Computed values

| Crystal | Symmetry | Case | Functional | Remark | Result |
|---|---|---|---|---|---|
| LiNbS2 | P-6m2 | ε_biax = -0.5% in the (0001) plane | LAK | - | density of electronic states g(E) within roughly 0.4 eV on either side of the Fermi level 0.308 states/eV per atom |
| ZrPtSi | F-43m | ε_biax = -1% in the (001) plane | PBE | - | lowest zone-center optical phonon frequency (negative if imaginary) 208.0 cm^-1 |
| BiSn | Fm-3m | - | PW91 | - | computed energy gap 0.00 eV |
| tetragonal Ruddlesden-Popper Sr3Hf2O7 | I4/mmm | under 3 GPa | PBEsol | - | hole effective mass (harmonic mean over directions) 1.336 m0 |
| thortveitite-type magnesium pyroarsenate | - | - | rVV10 | - | hole effective mass (harmonic mean over directions) 1.345 m0 |
| SnWO5 | Cc | - | r2SCAN | - | a-axis length 13.04 Å; b lattice parameter 4.849 Å; c lattice constant 5.527 Å; D_calc 7.538 g/cm³; average nearest-neighbour interatomic distance 1.873 Å; cell angle beta (conventional cell) 105.3 ° |
| ordered Sr0.5Ca0.5RuO3 | I-42m | - | SCAN | doubtful: it includes the strain energy of another functional's geometry | E_form -2.02 eV atom⁻¹ |
| NbVO5 | Cm | +4.5% [010]/[100] shear strain | PET-OMat-S+D3(BJ) (machine-learned potential) | - | strain-induced change in total energy 1.873 meV/atom; τ 0.982 GPa |
| lanthanum gadolinium oxide | P3m1 | - | r2SCAN | - | computed energy gap 4.25 eV |
| Ge3SiO8 | C2/m | -0.8% uniaxial strain along [100] | PBEsol | - | strain-induced change in total energy 0.367 meV/atom; uniaxial stress (tension positive) -1.602 GPa |
| Ti3CN2 | C2/c | - | PET-OMAD-S (machine-learned potential) | - | bulk elastic modulus 272 GPa |
| ordered Na0.5Li0.5Se | P6_3/mmc | - | LDA | - | volume 20.7 Å³/atom |
| V3AlC2 | P6_3/mmc | - | PET-OMat-S (machine-learned potential) | - | lowest zone-center optical phonon frequency (negative if imaginary) 84.76 cm^-1 |
| ordered Na0.5Li0.5AgIn2S4 | C2 | - | r2SCAN | - | volume 24.7 Å³/atom |
| ScCrGe2 | Cmcm | - | PBE | - | density of electronic states g(E) within roughly 0.2 eV on either side of the Fermi level 0.772 states/eV per atom; spin polarisation of the electronic states near the Fermi level -7.68 %; highest spin moment of any atom 1.737 μ_B |
| ordered GeS0.5Se0.5 | - | two-dimensional (2D) nanosheet, ε_biax = +0.5% in plane | PBE | doubtful: it relaxed to a cell whose proportions differ from the given one's by over 8% | conduction band minimum below the vacuum level 3.58 eV |
| selenium | Pm-3m | - | LDA | - | density of electronic states g(E) within roughly 0.2 eV on either side of the Fermi level 0.481 states/eV per atom; average band velocity magnitude at EF 16.41 10⁵ m/s |
| ordered Sc0.5In0.5N | Cm | - | HSE06 | - | computed energy gap 2.57 eV |
| SrSnBi2 | I4/mmm | - | LDA (VWN) | - | density of electronic states g(E) within roughly 0.2 eV on either side of the Fermi level 0.598 states/eV per atom |
| KNaI2 | R-3m | +3% biaxial strain in the (0001) plane | PBEsol | - | volume 38.6 Å³/atom |
| ordered Sn0.5Ge0.25Si0.25O2 | P2 | - | PBEsol | - | E_form -1.95 eV atom⁻¹ |
| FePtNi6 | Fm-3m | ε_biax = -2% in the (111) plane | EAM (force field) | - | volume 10.8 Å³/atom |
| KLaHfTiO6 | F-43m | - | r2SCAN | - | computed energy gap 2.86 eV |
| RuNiGeSi | Pm | - | MACE-MPA-0 (machine-learned potential) | - | volume 13.7 Å³/atom |